First-principles data

According to EAM (force field), AgAl5(10-10) surface (space group P-3m1) (12.4 Å thick film) has a surface energy of 1.05 J/m2.

At the PBEsol level, CaO5Ti2 (space group P-1) shows a formation energy of -3.19 eV/atom.

According to r²SCAN+rVV10, a neutral vacancy on the sulfur sublattice (VS) in AgPd2S3 (space group P-3m1) (36 atoms per supercell, pure elements as reference) (remark: doubtful: it includes the strain energy of another functional's geometry) has a formation energy of 1.87 eV.

According to PBEsol, Ag2Si2Zn (space group C2/m) has a bulk modulus of 96 GPa.

According to GFN1-xTB (tight binding), Ge2Si5 (space group I-4m2) has a computed widest gap near the Fermi level of 0.377 eV and a computed gap between filled and empty levels of 0.377 eV.

At the HISS level, BiTeY2 (space group R-3m) shows a density of states within about 0.4 eV of the Fermi level of 0.364 states/eV per atom.

At the vdW-DF3-opt1 level, AuCuPt4(1 1 0) surface (space group P4/mmm) (7.8 Å thick film) shows a work function of 5.73 eV.

At the SCAN0 level, 8H-zinc sulfide shows a computed widest gap near the Fermi level of 4.376 eV and a computed gap between filled and empty levels of 4.376 eV. When it is measured, the band gap is 3.83 eV (8H).

At the PBEsol level, AlIrSc2(1 1 0) surface (space group P4/mmm) (9.3 Å thick film) shows a surface energy of 1.56 J/m2.

At the PBEsol level, AsC2GeZr4 (space group P-6m2) shows an elastic constant C33 of 278.2 GPa, an elastic constant C44 of 124.7 GPa, a Poisson's ratio (Hill average) of 0.248, a longitudinal speed of sound in a polycrystal of 6.500 km/s, a transverse speed of sound in a polycrystal of 3.761 km/s and an elastic Debye temperature of 492.4 K.

According to HSE06, Cr substituting for Nb in A15 Nb3Al (space group Pm-3n) (1 in 24) has a substitution energy of 0.18 eV.

According to LDA, Si substituting for Sn in SnGe3 (space group R-3m) (1 in 8) has a density of states within about 0.4 eV of the Fermi level of 0.063 states/eV per atom.